DFT results

| formula | space group | case | functional | remark | computed E$_{g}$ (direct) [eV] | experiment |
|---|---|---|---|---|---|---|
| Al2NP | Pmn21 | -1.5% biaxial strain in the (001) plane | HSE | - | 1.122 | - |
| B3 ZnO | - | uniaxially strained by +4.5% along [001] | PBEsol+D3 | - | 0.541 | unstrained ZnO (zinc blende, F-43m): band gap 3.27 eV |
| ordered Mg$_{0.25}$Hg$_{0.5}$Zn$_{0.25}$Te | No. 25 | lattice parameters set to CdHg$_{2}$ZnTe$_{4}$ values | r²SCAN0 | - | 2.002 | - |
| KSeO$_{2}$H | No. 11 | - | r²SCAN | - | 3.139 | - |
| BiAg$_{3}$S$_{2}$Te$_{2}$ | No. 5 | - | HISS | doubtful | 0.413 | - |
| AgY$_{2}$NaSe$_{4}$ | No. 10 | uniaxial [010] strain of -3%, laterally clamped | GGA-PBEsol | - | 1.550 | - |
| In2AlN3 | P-3m1 | +1.6% biaxial strain in the (0001) plane | HSEsol | - | 2.108 | - |
| alpha-cristobalite GeO$_{2}$ | - | - | r²SCAN | - | 4.198 | GeO2 (rutile, P42/mnm): band gap 4.68 eV |